Simulation summary

With r2SCAN+rVV10, we obtain for the etch step (*Si)2(*SiH)Si(OH) + H2O(g) → (*Si)2Si(OH)2 + *SiH2 (H2O breaking the Si-Si dimer bond) on Si(100) 2×1 with both atoms of every dimer bearing one H (1.18 nm² cell) (remark: not checked against measurements) an adsorption energy before reaction (negative if bound) of -0.46 eV and a reaction energy (from the separated reactants to the product) of -1.12 eV.